DFT results

DFT-r2SCAN predicts that SrCaAlTaO6 (F-43m) (remark: doubtful: the cell and its end members may not have kept one structure) has an energy of mixing from Sr2AlTaO6 and Ca2AlTaO6 in the Fm-3m structure of 3.243 meV/atom.